First-principles data

When Ge-substituted AlAs (F-43m, As-site dopant fraction 6.25%, dopant concentration 1.4×10²¹ cm⁻³) (neutral dopants in a periodic supercell, undoped r2SCAN lattice parameters, without SOC) is calculated with r²SCAN (remark: not checked against measurements), the dopant-induced energy shift of the lowest-lying state split from the valence-band edge is -0.483 eV, the spectral weight carried by the lowest component of the split valence band maximum is 17 %, the energy shift upon doping of the second-lowest component of the split valence band maximum is 0.283 eV and the SW of the 2nd-lowest VBM sublevel is 82 %.